Formula; Symmetry; System; Theory; Remark; Result
N2H4 adsorbed on unsupported graphene; -; coverage 0.77 per nm², intact; r2SCAN+rVV10; -; "net Bader charge on the adsorbate 0.00 e; work function change on adsorption 0.23 eV"
amorphous form of In2O3; -; O atom (bonded to 3 In at 2.11 to 2.18 Å), defect-free, quenched sample 1; LAK on r2SCAN geometries; "such values missed their lab check; a learned potential made the glass"; quadrupole coupling C_Q of ¹⁷O 4.25 MHz
amorphous SiO2 with 4.1 OH per nm²; -; "reaction [C5H9O2]* + Mo(CO)6 → [C5H9O2]Mo(CO)5* + CO at a full inhibitor layer of pivalic acid (bound by tBuCOOH + OH* → C5H9O2* + H2O; 2.8 per nm²), less one molecule per cell,, 1.45 nm² cell"; rev-vdW-DF2//r2SCAN+rVV10; "not checked against measurements; one patch of a glass that a learned potential made; the separated products may be too high; the slab has a lower form"; reaction energy (from the separated reactants to the separated products) 0.56 eV
COOH* -> CO2* + H* on IrSi(011) with Si termination, in the b < a < c setting; -; -; r2SCAN+rVV10//rev-vdW-DF2; the same calculation in rev-vdW-DF2 missed its lab check; activation barrier from the adsorbed reactant 0.61 eV
a-Al2O3 with an OH site density of 7.2 sites/nm²; -; reaction OH* + BuNH2 → C4H10N* + H2O (BuNH2 = butylamine), 1.11 nm² cell; optB88-vdW//r2SCAN+rVV10; "r2SCAN+rVV10 missed its lab check on barriers; one patch of a glass that a learned potential made; the slab has a lower form"; "activation barrier (from the adsorbed state) 1.69 eV; transition-state energy (relative to the separated reactants) -0.09 eV"
amorphous mixed oxide of indium, gallium and zinc in the atomic proportions 1:4:1; -; "In atom (neighbours O at 2.06, 2.07, 2.13, 2.18 and 2.21 Å; nearest metal Ga at 3.08 Å; 4.65 Å from the defect) at an O vacancy (charge +1; the missing O was bonded to 1 In and 3 Ga; nearest metals Ga at 1.8 Å, Ga at 2.1 Å, Ga at 2.5 Å, In at 2.5 Å and Ga at 3.2 Å)"; DFT (r2SCAN); "not checked against measurements; a learned potential made the glass; this method's Ga and In couplings were 30 to 70% too small in two measured radicals; the isotropic part lacks core polarization; this form is never the stable one in HSE06"; "isotropic ¹¹⁵In hyperfine coupling 103 MHz; principal ¹¹⁵In hyperfine value (smallest in size) 101 MHz; principal ¹¹⁵In hyperfine value (middle in size) 101 MHz; principal ¹¹⁵In hyperfine value (largest in size) 106 MHz"
amorphous mixed oxide of indium, gallium and zinc in the atomic proportions 2:2:1; -; "In atom (bonded to 6 O; 2.64 Å from the defect) at interstitial H (charge -1; as H on metal; nearest metals Ga at 1.5 Å, Ga at 2.5 Å, In at 2.6 Å, In at 3.0 Å and In at 3.1 Å)"; DFT (r2SCAN); "not checked against measurements; a learned potential made the glass; usually not the lowest form at this charge; includes a lasting rearrangement of the glass; without the cell's charged background, about 0.2 eV higher per unit of positive charge; with the core hole its sign may differ"; "initial-state In 1s binding-energy shift (relative to its element's mean in the defect-free film) -0.04 eV; initial-state In 1s binding-energy shift (relative to the same atom without the defect) -0.11 eV"
tungsten; Im-3m; Re solute–vacancy exchange jump into a neighboring W site, 2.74 Å jump with fractional vector 0.5, 0.5, 0.5; DFT-PBEsol; not checked against measurements; energy barrier 1.80 eV
V_O near the a-SiO2/a-InGaZnO4 interface; -; 2.2 Å into the amorphous InGaZnO4 from interface 1, at a site bonded to 1 Ga + 1 In + 1 Zn; HISS; "one site in one model; one charge is only metastable; the glass itself may hold the carrier; a lower structure may be missing; the same calculation in HSE06 missed its lab check"; transition level above valence band of amorphous InGaZnO4 (+2/+1) 3.95 eV
an adlayer of Cp on Ir(211); -; 1.09 nm² cell; optB88-vdW//rev-vdW-DF2; "not checked against measurements; a forced packing, past saturation"; "mean formation energy per adsorbate (4.6 per nm², against CH4(g) and H2(g)) 4.94 eV; mean formation energy per adsorbate (5.5 per nm², against CH4(g) and H2(g)) 5.55 eV"
HfF4(100); -; reaction Hf* + F* + H2(g) → HfH* + HF(g) at a top Hf atom (originally bonded to 6 F), 1.52 nm² cell; rev-vdW-DF2//r2SCAN+rVV10; not checked against measurements; reaction energy of the ligand's uptake 2.19 eV
wurtzite AlN alloyed with Zn and Si at 8.33% and 8.33% of the cation sites, respectively; -; (0001) film at +2% biaxial strain, one quasi-random Al40Zn4Si4N48 cell, single domain; DFT-PBEsol; the same calculation in r2SCAN+rVV10 missed its lab check; piezoelectric constant d33,f of a clamped film (along its normal) 6.43 pm/V